DFT results

HISS predicts that interstitial Zn near the interface of amorphous SiO2 on amorphous InGaZnO4 (model 2) (0.7 Å into the amorphous SiO2 from interface 1, bonded to 4 O at charge +2, bonded to 4 O at charge 0, Fermi level at the VBM of amorphous InGaZnO4, against hcp Zn) (remark: one site in one model; not converged with the cell's size; a hybrid's energy for a metal is a doubtful reference; not checked against measurements) has an E$_{f}$ (q = +1) of -2.57 eV.
RPBE//rev-vdW-DF2 predicts that CH$_{3}$C(CH$_{3}$)NCH(ads) on NiAl(100) with Al termination (remark: the same calculation in rev-vdW-DF2 missed its lab check) has a formation energy relative to CH$_{4}$(g), NH$_{3}$(g) and H$_{2}$(g) of 4.07 eV.
r2SCAN+rVV10//rev-vdW-DF2 predicts that SiH$_{3}$ adsorbed on a silicon-terminated Mo$_{3}$Si(110) slab precovered with 7.4 bromine atoms per nm² (simulation cell of 1.35 nm² in the surface plane) (remark: the same calculation in rev-vdW-DF2 missed its lab check on clean surfaces; the layer rearranges into a higher form than its reference, and a lower one may exist; an adsorbed state may be short-lived) has a formation energy with SiH$_{4}$(g) and H$_{2}$(g) as reference states of 0.25 eV and a ΔE$_{ads}$ relative to the clean surface (positive = weaker adsorption) of 1.57 eV.
rev-vdW-DF2 gives CH$_{3}$CNCH$_{3}$ on Al/Cu-terminated θ-CuAl$_{2}$(101) (remark: this method missed its lab check) a formation energy relative to CH$_{4}$(g), NH$_{3}$(g) and H$_{2}$(g) of 2.51 eV.
rev-vdW-DF2 predicts that SiHI$_{2}$ on Si-terminated CoSi$_{2}$(111) with 3.6 preadsorbed CO per nm² (simulation cell of 1.12 nm² in the surface plane) (remark: this method missed its lab check on clean surfaces) has a formation energy relative to HI(g), SiH$_{4}$(g) and H$_{2}$(g) of -2.37 eV.
r2SCAN+rVV10//rev-vdW-DF2 predicts that the cyclo-CCCHCHCH adsorption structure on Ti$_{5}$Si$_{3}$(0001) with Si/Ti surface termination (remark: the same calculation in rev-vdW-DF2 missed its lab check; run without spin, with rev-vdW-DF2's change with spin added; the program warned about an electronic state) has a formation energy with CH$_{4}$(g) and H$_{2}$(g) as reference states of 4.60 eV.
optB88-vdW//rev-vdW-DF2 gives CH2OH adsorbed on Mo(321) precovered with 7.2 Cl per nm² (1.11 nm² cell) (remark: the same calculation in rev-vdW-DF2 missed its lab check on clean surfaces) a formation energy relative to CH$_{4}$(g), H$_{2}$O(g) and H$_{2}$(g) of 0.89 eV and a ΔE$_{ads}$ relative to the clean surface (positive = weaker adsorption) of 0.60 eV.
rev-vdW-DF2 predicts that Ir(cyclo[C(CH$_{2}$)CHCHCHCH]) adsorbed on Ir(211) precovered with 3.7 O atoms per nm² (simulation cell of 1.09 nm² in the surface plane) (remark: this method missed its lab check on clean surfaces) has a formation energy, ΔE$_{form}$, using solid Ir, CH$_{4}$ gas and H$_{2}$ gas as references of 4.89 eV.
HISS gives O_i defect in amorphous Ga-Zn oxide, cation ratio Ga:Zn = 2:1 (at a site where it rests at charge 0 as a peroxide ion, with O bonded to Ga at 1.90 Å, and O bonded to Zn at 2.05 Å, Zn at 2.08 Å, Ga at 2.19 Å, Fermi level at the conduction band minimum, against ½O2) (remark: a learned potential made the glass; not checked against measurements, and a related check on crystals missed; one site in one model; includes a lasting rearrangement of the glass) an E$_{f}$ (q = -2) of -2.52 eV.
RPBE//rev-vdW-DF2 predicts that CH$_{2}$ on Rh(100) (remark: the same calculation in rev-vdW-DF2 missed its lab check) has a formation energy with CH$_{4}$(g) and H$_{2}$(g) as reference states of 1.12 eV.
HSE06 predicts that In_Al near the a-Al$_{2}$O$_{3}$/a-InGa$_{3}$Zn$_{2}$O$_{8}$ interface (0.0 Å into the amorphous InGa3Zn2O8 from interface 2, at a site bonded to 4 O, Fermi level at the VBM of amorphous InGa3Zn2O8, against tetragonal In and fcc Al) (remark: one site in one model; not converged with the cell's size; a hybrid's energy for a metal is a doubtful reference; not checked against measurements) has an E$_{f}$ (q = +2) of 2.11 eV.
r2SCAN+rVV10//rev-vdW-DF2 gives CH3CH(CH3)NC(CH2)NC(CH3)CH3 adsorbed on Al/Cu-terminated η2-CuAl(001) (axes b < c < a) (remark: the same calculation in rev-vdW-DF2 missed its lab check) a formation energy relative to CH$_{4}$(g), NH$_{3}$(g) and H$_{2}$(g) of 6.92 eV.
HSE06 gives interstitial H close to the interface of Al$_{2}$O$_{3}$ on the In-terminated (001) surface of InAs (2.1 Å into the InAs from interface 2, the lower cation-terminated (001) face of InAs against Al2O3, bonded to 1 As at charge +1, bonded to 1 In at charge -1, Fermi level at the VBM of InAs, against H2 molecules) (remark: one site in one model; includes a wider rearrangement of the stack; not converged with the cell's size; not checked against measurements) an E$_{f}$ (q = +1) of -0.19 eV and an E$_{f}$ (q = -1) of 1.19 eV.
r2SCAN predicts that interstitial H near the Ge(110)/GeO$_{2}$ interface (1.3 Å into the amorphous GeO2 from interface 2, bonded to 1 O at charge +1, bonded to 1 O at charge -1, Fermi level at the VBM of Ge, against H2 molecules) (remark: one site in one model; the H stays a proton, with its electrons on the stack's own atoms; its depth differs with its charge; not checked against measurements) has an E$_{f}$ (q = -1) of 1.03 eV.
rev-vdW-DF2 predicts that CH$_{2}$CHC on Pt(111) (remark: this method missed its lab check) has a formation energy with CH$_{4}$(g) and H$_{2}$(g) as reference states of 2.57 eV.
optB88-vdW//rev-vdW-DF2 predicts that SiH3 adsorbed on Ni-terminated δ-Ni2Si(100) (axes b < a < c) precovered with 22.9 Ni per nm² (simulation cell of 1.05 nm² in the surface plane) (remark: the same calculation in rev-vdW-DF2 missed its lab check on clean surfaces) has a formation energy with SiH$_{4}$(g) and H$_{2}$(g) as reference states of -2.11 eV and a ΔE$_{ads}$ relative to the clean surface (positive = weaker adsorption) of -0.47 eV.
HSE06 (relaxed in HSE06) predicts that one added water molecule (whole or as two hydroxyls) in amorphous In-Ga oxide (In:Ga = 1:5) (at a site beside a void where it rests at charge 0 as two hydroxyls, with O bonded to Ga at 1.97 Å, Ga at 2.12 Å, and O bonded to Ga at 1.93 Å, In at 2.17 Å, Fermi level at the conduction band minimum, against water vapour) (remark: a learned potential made the glass; not checked against measurements, and a related check on crystals missed; without dispersion; one site in one model) has an E$_{f}$ (q = 0) of -0.81 eV.
HISS predicts that an Al vacancy near the interface of SiO$_{2}$ on the polar faces of Al$_{0.25}$Ga$_{0.75}$N (5.9 Å into the Al0.25Ga0.75N from interface 1, the metal face, (0001), of Al0.25Ga0.75N against SiO2, at a site bonded to 4 N, Fermi level at the VBM of Al0.25Ga0.75N, against fcc Al) (remark: one site in one model; a broken-symmetry spin state; a hybrid's energy for a metal is a doubtful reference; not checked against measurements) has an E$_{f}$ (q = +1) of 8.50 eV and an E$_{f}$ (q = 0) of 9.42 eV.
HSE06 gives interstitial H near the interface of SiO2 on relaxed Si0.25Ge0.75(001) (0.6 Å into the Si0.25Ge0.75 from interface 2, bonded to 2 Si at charge +1, bonded to 1 Si at charge -1, Fermi level at the VBM of Si0.25Ge0.75, against H2 molecules) (remark: one site in one model; not checked against measurements) an E$_{f}$ (q = +1) of 0.90 eV.
HSE06 (relaxed in HSE06) predicts that vacant O site in amorphous In–Ga–Mg oxide (In:Ga:Mg = 1:1:1) (mean across sites, E$_{F}$ at CBM, reservoir ½O$_{2}$) (remark: a learned potential made the glass; not checked against measurements) has an E$_{f}$ (q = +2) of 4.41 eV.
HSE06 predicts that a vacant As site near the interface of Al$_{2}$O$_{3}$ with As-terminated In$_{0.5}$Ga$_{0.5}$As(001) (3.8 Å into the In0.5Ga0.5As from interface 1, the upper As-terminated (001) face of In0.5Ga0.5As against Al2O3, at a site bonded to 2 Ga + 2 In, Fermi level at the VBM of In0.5Ga0.5As, against grey As) (remark: one site in one model; the defect moves or rebonds away from this site; includes a wider rearrangement of the stack; not converged with the cell's size; not checked against measurements) has an E$_{f}$ (q = -3) of 4.19 eV.
optB88-vdW//rev-vdW-DF2 gives the CN adsorbate on the CoAl(110) slab with mixed Al–Co termination and a pre-existing I adlayer of 3.3 atoms/nm² (simulation cell of 0.91 nm² in the surface plane) (remark: the same calculation in rev-vdW-DF2 missed its lab check on clean surfaces) a formation energy relative to CH$_{4}$(g), NH$_{3}$(g) and H$_{2}$(g) of 1.41 eV and a ΔE$_{ads}$ relative to the clean surface (positive = weaker adsorption) of -0.17 eV.
r2SCAN gives a single Si vacancy in the near-interface region of HfSiO$_{4}$ on (001)-oriented Si (HfSiO$_{4}$ on the upper Si(001) face, interface 1, 1.8 Å into the Si, site with 4 Si bonds, E$_{F}$ = E$_{VBM}$(Si), μ from Si) (remark: one site in one model; the defect moves or rebonds away from this site; not checked against measurements) an E$_{f}$ (q = +1) of 2.48 eV.
HSE06 predicts that H_i near the Si$_{3}$N$_{4}$/Al$_{0.25}$Ga$_{0.75}$N interface, both polar faces of Al$_{0.25}$Ga$_{0.75}$N (5.7 Å into the amorphous Si3N4 from interface 2, the N face, (000-1), of Al0.25Ga0.75N against Si3N4, bonded to 1 N at charge +1, bonded to 1 Si at charge -1, Fermi level at the VBM of Al0.25Ga0.75N, against H2 molecules) (remark: one site in one model; the defect moves or rebonds away from this site; its depth differs with its charge; not checked against measurements) has an E$_{f}$ (q = -1) of 3.00 eV.
RPBE//rev-vdW-DF2 predicts that Hf(CpH)Cl adsorbed on Hf/N-terminated HfN(100) (remark: the same calculation in rev-vdW-DF2 missed its lab check) has an E$_{f}$ (vs. Hf(s), CH$_{4}$(g), HCl(g), H$_{2}$(g)) of 4.30 eV.
HSE06 predicts that interstitial H near the interface of Al2SiO5 on GaN(0001) (2.8 Å into the amorphous Al2SiO5 from interface 2, the N face, (000-1), of GaN against Al2SiO5, bonded to 1 O at charge +1, bonded to 1 Al at charge -1, Fermi level at the VBM of GaN, against H2 molecules) (remark: one site in one model; not checked against measurements) has an E$_{f}$ (q = +1) of -2.44 eV and an E$_{f}$ (q = 0) of 2.36 eV.
HISS gives B on Si's site near the interface of SiO2 on the polar faces of 4H-SiC (1.5 Å into the amorphous SiO2 from interface 2, the C face, (000-1), of 4H-SiC against SiO2, at a site bonded to 1 C + 3 O, Fermi level at the VBM of 4H-SiC, against α-rhombohedral B and Si) (remark: one site in one model; not checked against measurements) an E$_{f}$ (q = +1) of 1.94 eV, an E$_{f}$ (q = 0) of 2.38 eV and an E$_{f}$ (q = -1) of 3.92 eV.
rev-vdW-DF2 gives TiI adsorbed on an aluminum-terminated Al$_{3}$Ti(110) slab precovered with 10.7 carbon atoms per nm² (simulation cell of 1.4 nm² in the surface plane) (remark: this method missed its lab check on clean surfaces; the surface itself rearranges; the layer has a lower arrangement that the search missed; may include a further rebuilding of the surface) a formation energy, ΔE$_{form}$, using solid Ti, HI gas and H$_{2}$ gas as references of -3.80 eV.
RPBE//rev-vdW-DF2 gives CHNH$_{2}$ adsorbate on D0₂₃-type ZrAl$_{3}$(110), Al termination (remark: the same calculation in rev-vdW-DF2 missed its lab check) a formation energy relative to CH$_{4}$(g), NH$_{3}$(g) and H$_{2}$(g) of 1.95 eV.
r2SCAN predicts that one F atom replacing one O atom in amorphous Ga-Zn oxide (Ga:Zn atomic ratio 1:2) (O site originally coordinated by Ga (1.77 Å) and two Zn (1.90, 1.96 Å), E$_{F}$ at the CBM, referenced to ½F$_{2}$ and ½O$_{2}$) (remark: a learned potential made the glass; not checked against measurements; one site in one model) has an E$_{f}$ (q = +1) of -0.77 eV.
rev-vdW-DF2 gives atomically adsorbed carbon on O-covered TaSi$_{2}$(10$\bar{1}$2) (Si-terminated, initial O coverage 5.9 per nm²) (simulation cell of 1.53 nm² in the surface plane) (remark: this method missed its lab check on clean surfaces; the surface itself rearranges) a formation energy with CH$_{4}$(g) and H$_{2}$(g) as reference states of 1.48 eV and a ΔE$_{ads}$ relative to the clean surface (positive = weaker adsorption) of -0.39 eV.
HSE06 predicts that Ga-on-Si substitution near the Si$_{3}$N$_{4}$/polar GaN interfaces (5.6 Å into the amorphous Si3N4 from interface 1, the Ga face, (0001), of GaN against Si3N4, at a site bonded to 4 N, Fermi level at the VBM of GaN, against α-Ga and Si) (remark: one site in one model; includes a wider rearrangement of the stack; its depth differs with its charge; a hybrid's energy for a metal is a doubtful reference; not checked against measurements) has an E$_{f}$ (q = +1) of 0.37 eV.